Calculated properties

When low-density amorphous InGaZnO₄ (5.24 g/cm³) with an O vacancy (realization no. 4 of the 168-atom cell) is calculated with DD-PBE0 + transition-state theory with r2SCAN prefactors (remark: a learned potential made the glass; not checked against measurements), the log D (base 10, D in cm²/s) at 100 °C with E_F pinned at the CBM and trapping in the 0 charge state is -33.1, the log D (base 10, D in cm²/s) at 200 °C with E_F pinned at the CBM and trapping in the 0 charge state is -25.8, the log D (base 10, D in cm²/s) at 300 °C with E_F pinned at the CBM and trapping in the 0 charge state is -21.0 and the log D (base 10, D in cm²/s) at 400 °C with E_F pinned at the CBM and trapping in the 0 charge state is -17.6.